Computed values

[HSE06 defect energies in mass action] SiC (polytype 4H, dopant Al, dopant concentration 10^17.7/cm³, growth temp. 1300 °C, anion share 0.8): log₁₀ of the free-hole density nh in cm⁻³ = 16.84, dopant supersaturation = -0.654 eV